DFT results

Crystal	Symmetry	Functional	Remark	ΔH_mix relative to CaO (Fm3̄m) and CaTe (Fm3̄m) [meV/atom]
Ca4TeO3	Pm-3m	WC	doubtful: it includes the strain energy of another functional's geometry	700.5
tetragonal Ca₂TeO	P4/mmm	DFT-r2SCAN	doubtful: the cell and its end members may not have kept one structure	725.9